Calculated properties

| Formula | Case | Method | Remark | Ground-state Bader charge of Mo [e] | Final-state Bader charge of Mo, including the core-hole charge [e] |
|---|---|---|---|---|---|
| Mo(110) with half a monolayer of O adsorbed at three-fold hollows in a (2×1) pattern | surface Mo atom (bonded to 2 O and 10 Mo, and to Ge of the adsorbate; 1.1 Å below the adsorbate-free surface's top heavy atom) beside reacted GeH4 (split into GeH3 (on Mo) and H (on Mo)), 0.89 nm⁻² coverage | r²SCAN on r²SCAN+rVV10 geometries | other products may be lower | 0.65 | 0.18 |